{"compound": "In0.51Sn0.32Ga0.17O1.66 glass", "method": "DFT-r2SCAN", "remark": "a learned potential made the glass", "static dielectric constant": 14.086}
{"compound": "As23Ge33Se44 glass", "method": "DFT-r2SCAN", "remark": "a learned potential made the glass", "static dielectric constant": 13.660}
{"compound": "amorphous B62Ge20Ti18 oxide", "method": "DFT-r2SCAN", "remark": "a learned potential made the glass", "static dielectric constant": 5.613}
{"compound": "amorphous Al50Si24Zr14Hf12 oxynitride with 9% N", "method": "DFT-r2SCAN", "remark": "a learned potential made the glass", "static dielectric constant": 9.507}
{"compound": "As7Ge39Se24Te30 glass", "method": "DFT-r2SCAN", "remark": "a learned potential made the glass", "static dielectric constant": 18.761}
{"compound": "Ge47Se31Te22 glass", "method": "DFT-r2SCAN", "remark": "a learned potential made the glass", "static dielectric constant": 25.994}
{"compound": "amorphous Si58B36Zr6 oxide", "method": "DFT-r2SCAN", "remark": "a learned potential made the glass", "static dielectric constant": 4.193}
{"compound": "amorphous Ta79Ti21 oxide", "method": "DFT-r2SCAN", "remark": "a learned potential made the glass", "static dielectric constant": 18.710}
{"compound": "In0.33Zn0.29Ga0.25Sn0.13O1.42 glass", "method": "DFT-r2SCAN", "remark": "a learned potential made the glass", "static dielectric constant": 14.674}
{"compound": "Ge17Sb27Se56 glass", "method": "DFT-r2SCAN", "remark": "a learned potential made the glass", "static dielectric constant": 21.515}
{"compound": "Ge0.54Nb0.46O2.23 glass", "method": "DFT-r2SCAN", "remark": "a learned potential made the glass", "static dielectric constant": 10.026}
{"compound": "Ta0.69Si0.31O2.345 glass", "method": "DFT-r2SCAN", "remark": "a learned potential made the glass", "static dielectric constant": 13.049}
{"compound": "Ge49Sb18Se33 glass", "method": "DFT-r2SCAN", "remark": "a learned potential made the glass", "static dielectric constant": 25.785}
{"compound": "Hf0.53Sc0.47O1.765 glass", "method": "DFT-r2SCAN", "remark": "a learned potential made the glass", "static dielectric constant": 19.856}
{"compound": "Sn0.51In0.49O1.755 glass", "method": "DFT-r2SCAN", "remark": "a learned potential made the glass", "static dielectric constant": 15.084}
{"compound": "Si0.89Ca0.11OxNy glass (N/(N+O) = 0.27)", "method": "DFT-r2SCAN", "remark": "a learned potential made the glass", "static dielectric constant": 5.940}
{"compound": "amorphous Ge38As21Se41", "method": "DFT-r2SCAN", "remark": "a learned potential made the glass", "static dielectric constant": 15.339}
{"compound": "P7Sb27Te66 glass", "method": "DFT-r2SCAN", "remark": "a learned potential made the glass", "static dielectric constant": 44.893}
{"compound": "Si0.68Ge0.2B0.12O1.94 glass", "method": "DFT-r2SCAN", "remark": "a learned potential made the glass", "static dielectric constant": 4.000}
{"compound": "Ta0.76Ga0.13Nb0.11O2.37 glass", "method": "DFT-r2SCAN", "remark": "a learned potential made the glass", "static dielectric constant": 17.221}
{"compound": "Si0.94Ge0.06O2 glass", "method": "DFT-r2SCAN", "remark": "a learned potential made the glass", "static dielectric constant": 3.718}
{"compound": "Sc0.38Ta0.34Zr0.28O1.98 glass", "method": "DFT-r2SCAN", "remark": "a learned potential made the glass", "static dielectric constant": 21.314}
{"compound": "Zr0.57Ti0.26Hf0.12Nb0.05O2.025 glass", "method": "DFT-r2SCAN", "remark": "a learned potential made the glass", "static dielectric constant": 24.721}
{"compound": "Ti0.38Si0.34Ge0.28O2 glass", "method": "DFT-r2SCAN", "remark": "a learned potential made the glass", "static dielectric constant": 7.969}